Computed values

Formula & Space group & Method & Calculated band gap E$_g$ [eV] \\
\hline
Ca2Pd6Sb3 & P-62m & HSE & 0.00 \\